r2SCAN+rVV10//rev-vdW-DF2 run on *CH3C + *O → *CH2C + *OH on Mo(110) (remark: the same calculation in rev-vdW-DF2 missed its lab check) finished: transition-state energy relative to the separately adsorbed reactants = 1.63 eV
r2SCAN+rVV10//rev-vdW-DF2 run on the reaction Rh(acac)(CO)2* + O* → Rh(CO)2* + CH3C(O)2CHC(CH3)O* on Rh(111) precovered with 7.6 O per nm², 1.57 nm² cell, acac: acetylacetonate (remark: the same calculation in rev-vdW-DF2 missed its lab check on clean surfaces' barriers; the layer rearranges into a higher form than its reference, and a lower one may exist; the search may have missed a lower arrangement of the layer; the barrier may be too low, as DFT didn't follow the whole path; DFT didn't follow the whole path; the slab's lower magnetic state isn't used) finished: transition-state energy relative to the separately adsorbed reactants = 2.31 eV
rev-vdW-DF2 run on *CH3C(CH2)CHC(CH2)CH2 + *O → *CH3C(CH)CHC(CH2)CH2 + *OH on Ru(10-15) (remark: this method missed its lab check) finished: transition-state energy relative to the separately adsorbed reactants = 2.13 eV
rev-vdW-DF2 run on reaction Mo(N(CH3)2)(NH)* + H* → Mo(NH)* + HN(CH3)2* on Mo/N-terminated β-Mo2N(001) (remark: this method missed its lab check; the saddle is only one stage's, and another may be higher; a much lower path may exist; DFT didn't follow the whole path) finished: transition-state energy relative to the separately adsorbed reactants = 2.06 eV
r2SCAN+rVV10//rev-vdW-DF2 run on the reaction NH* + O* → OH* + N* on Si-terminated tetragonal MoSi2(112) (remark: the same calculation in rev-vdW-DF2 missed its lab check) finished: transition-state energy relative to the separately adsorbed reactants = 0.74 eV
rev-vdW-DF2 run on reaction Al(C2H5)2* + CoCl2* → Al(C2H5)2Cl* + CoCl* on the Al/Co-terminated CoAl(110) surface (remark: this method missed its lab check; the saddle has no imaginary mode on a rigid slab; close to its periodic image, so may depend on the cell's size; the saddle is only one stage's, and another may be higher; the barrier may be too low, as DFT didn't follow the whole path; DFT didn't follow the whole path) finished: transition-state energy relative to the separately adsorbed reactants = 0.51 eV
RPBE//rev-vdW-DF2 run on the reaction Ir(EtCp)(chd)* + H* → Ir(chd)* + EtCpH* on Ir(111), EtCpH: 1-ethylcyclopentadiene, chd: 1,3-cyclohexadiene (remark: the path may rise further; only an estimate, as no saddle converged) finished: transition-state energy relative to the separately adsorbed reactants = 1.28 eV
r2SCAN+rVV10//rev-vdW-DF2 run on the reaction TiCpCl3* + Al(CH3)3* → Al(CH3)3Cl* + TiCpCl2* on Al-terminated Al3Ti(110) (remark: the same calculation in rev-vdW-DF2 missed its lab check; may include the slab's own magnetism; only an estimate, as no saddle converged) finished: transition-state energy relative to the separately adsorbed reactants = 0.75 eV
RPBE//rev-vdW-DF2 run on the reaction AlCl* + H* → Al* + HCl* on Al-terminated RuAl(100) (remark: the path may rise further; only an estimate, as no saddle converged; the top lies below the separated reactants or products) finished: transition-state energy relative to the separately adsorbed reactants = 1.18 eV
rev-vdW-DF2 run on elementary step Al(CH3)2* + TiF4* → Al(CH3)2F* + TiF3* on the Al-terminated (110) surface of γ-TiAl (remark: this method missed its lab check) finished: transition-state energy relative to the separately adsorbed reactants = 0.46 eV
rev-vdW-DF2 run on H2_ads + Cl_ads -> HCl_ads + H_ads on Al3Ta(110) (Al-terminated) (remark: this method missed its lab check; the top lies below the separated reactants or products) finished: transition-state energy relative to the separately adsorbed reactants = 1.44 eV
optB88-vdW//rev-vdW-DF2 run on reaction IrCl(CO)3* + AlI2* → Ir(CO)3* + AlClI2* on the Al/Ir-terminated IrAl(110) surface (remark: the same calculation in rev-vdW-DF2 missed its lab check; only an estimate, as no saddle converged; the top lies below the separated reactants or products) finished: transition-state energy relative to the separately adsorbed reactants = -0.11 eV